[r²SCAN] amorphous InGaZnO_x (In/Ga/Zn molar ratio 1/1/2), Zn atom (neighbours O at 1.90, 1.93 and 1.98 Å; nearest metal Ga at 3.08 Å; 2.06 Å from the defect) at an O vacancy (charge +1; the missing O was bonded to 1 Ga and 3 Zn; nearest metals Ga at 1.6 Å, Zn at 2.0 Å, Zn at 2.1 Å, Zn at 2.3 Å and Zn at 3.3 Å) (remark: not checked against measurements; a learned potential made the glass; the isotropic part lacks core polarization; this form is never the stable one in HSE06): isotropic value of the ⁶⁷Zn hyperfine A tensor = 28.7 MHz, ⁶⁷Zn HFC tensor principal value of least magnitude = 24.0 MHz, intermediate-magnitude ⁶⁷Zn A-tensor principal component = 25.0 MHz, principal ⁶⁷Zn HFCC (largest in magnitude) = 37.2 MHz
[LAK on r2SCAN geometries] amorphous InGaZnO4 (cooled at 3 K/ps), Zn atom (neighbours O at 2.01, 2.01, 2.05 and 2.12 Å; nearest metal Ga at 2.68 Å; 2.0 Å from the defect) at an O vacancy (charge +1; the missing O was bonded to 2 Ga and 1 Zn; nearest metals Ga at 1.8 Å, Zn at 2.0 Å, Ga at 2.6 Å, Ga at 3.0 Å and Zn at 3.5 Å) (remark: not checked against measurements; a learned potential made the glass; the isotropic part lacks core polarization; this form is never the stable one in HSE06): isotropic value of the ⁶⁷Zn hyperfine A tensor = 31.5 MHz, ⁶⁷Zn HFC tensor principal value of least magnitude = 27.9 MHz, intermediate-magnitude ⁶⁷Zn A-tensor principal component = 28.7 MHz, principal ⁶⁷Zn HFCC (largest in magnitude) = 37.9 MHz
[r²SCAN] amorphous In-Ga-Zn oxide (In:Ga:Zn = 1:3:6), Zn atom (neighbours O at 1.93, 1.95, 1.99 and 2.03 Å; nearest metal Zn at 2.75 Å; 4.84 Å from the defect) at an O vacancy (charge +1; the missing O was bonded to 4 Zn; nearest metals Zn at 1.9 Å, Zn at 2.0 Å, Zn at 2.8 Å, Zn at 2.9 Å and Zn at 3.2 Å) (remark: not checked against measurements; a learned potential made the glass; the isotropic part lacks core polarization; this form is never the stable one in HSE06): isotropic value of the ⁶⁷Zn hyperfine A tensor = 10.7 MHz, ⁶⁷Zn HFC tensor principal value of least magnitude = 10.3 MHz, intermediate-magnitude ⁶⁷Zn A-tensor principal component = 10.3 MHz, principal ⁶⁷Zn HFCC (largest in magnitude) = 11.7 MHz
[HSE06 on r2SCAN geometries] non-crystalline Ga-Zn oxide of metal composition Ga:Zn = 1:1, Zn atom (neighbours O at 1.85 and 2.04 Å; nearest metal Ga at 2.76 Å; 2.39 Å from the defect) with the most spin in its sphere at an O vacancy holding one H (charge 0; as H on metal; the missing O was bonded to 2 Ga and 1 Zn; nearest metals Ga at 1.8 Å, Ga at 2.0 Å, Zn at 2.4 Å, Ga at 3.6 Å and Ga at 3.7 Å) (remark: not checked against measurements; a learned potential made the glass; the isotropic part lacks core polarization; this form is never the stable one in HSE06): isotropic value of the ⁶⁷Zn hyperfine A tensor = 692 MHz, ⁶⁷Zn HFC tensor principal value of least magnitude = 680 MHz, intermediate-magnitude ⁶⁷Zn A-tensor principal component = 681 MHz, principal ⁶⁷Zn HFCC (largest in magnitude) = 715 MHz
[r²SCAN] non-crystalline Ga-Zn oxide of metal composition Ga:Zn = 1:2, Zn atom (neighbours O at 1.88, 1.95, 2.00 and 2.02 Å; nearest metal Ga at 2.56 Å; 3.62 Å from the defect) at an O vacancy holding one H (charge 0; as H on metal; the missing O was bonded to 1 Ga and 2 Zn; nearest metals Zn at 1.4 Å, Zn at 2.0 Å, Ga at 2.6 Å, Ga at 3.2 Å and Zn at 3.5 Å) (remark: not checked against measurements; a learned potential made the glass; the isotropic part lacks core polarization; this form is never the stable one in HSE06): isotropic value of the ⁶⁷Zn hyperfine A tensor = -7.0 MHz, ⁶⁷Zn HFC tensor principal value of least magnitude = -6.8 MHz, intermediate-magnitude ⁶⁷Zn A-tensor principal component = -6.9 MHz, principal ⁶⁷Zn HFCC (largest in magnitude) = -7.4 MHz